Computed values

rev-vdW-DF2 predicts that the reaction Ti(CH3NCH2)(N(CH3)2)3* → Ti(N(CH3)2)3* + CH3NCH2* on Al-terminated Al3Ti(110) (remark: this method missed its lab check; the barrier may be too low, as DFT didn't follow the whole path) has an activation barrier from the adsorbed reactant of 0.60 eV.
CCSD(T)//ωB97X-D3(BJ) gives the gas-phase ion-pair dissociation e⁻ + (CF3)2C=CH2 → (CF3)2CCH⁺ + H⁻ + e⁻ (parent molecule: hexafluoroisobutene) (remark: not checked against measurements) a thermochemical threshold energy at 0 K of 13.89 eV.
RPBE-D3//r2SCAN+rVV10 predicts that CHF3 adsorbate on non-crystalline Al2O3 with an areal density of 7.2 OH groups per nm² (coverage 0.90 × 10¹⁴ cm⁻², molecular state) (remark: not checked against measurements; one small patch, and a learned potential made the glass; the surface is metastable, as it has a lower form) has an adsorption energy (negative if bound) of -0.33 eV.
ωB97X-D3(BJ) predicts that the product complex of the gas-phase reaction Hf(N(CH3)2)4 + cyclo[NHSiH2NHSiH2] → Hf(cyclo[NSiH2NHSiH2])(N(CH3)2)3 + HN(CH3)2 (singlet; second reactant: a molecular model of a silazane ring of two Si; surface modeled: silicon nitride) (remark: a structure keeps a stray imaginary mode) has an entropy at 298 K and 1 bar relative to the separated reactants of -207.1 J/(mol K).